DFT results

Compound & System & Functional & WBI(Nb–N_leaving) & IAO charge on the central Nb atom [e] & net atomic charge of the leaving N from IAO population analysis [e] \\
\hline
the third transition state in the aqueous cleavage of the Nb-N bond of NbO(OH)2-NHNbO(OH)2 (a cluster model of the oxidised surface of a nitride of Nb) by H2O2 (keeping its O-O bond) & 3 further explicit waters, etchant at 1 mol/L, a path on which the metal first binds the new group; at this point: Nb-N breaks and H transfer & ωB97M-V/SMD//B3LYP-D4 & 0.17 & 1.81 & -0.95 \\